Calculated properties

low-density a-InGaZnO4 (ρ = 5.24 g/cm³), Zn atom (bonded to 4 O and 1 H; to 4 O without the defect; 1.84 Å from the defect) at an O vacancy holding one H (charge -1; as H on metal; the missing O was bonded to 1 In, 1 Ga and 1 Zn; nearest metals In at 1.5 Å, Ga at 1.7 Å, Zn at 1.9 Å, Zn at 3.4 Å and Zn at 3.4 Å) by HSE06 on r2SCAN geometries (remark: such values missed their lab check; a learned potential made the glass; metals trap two of the electrons, and in HSE06 such forms are almost never as stable as charge +1; the sign means little, as η is near 1) -> ⁶⁷Zn NQCC (C_Q) -26.5 MHz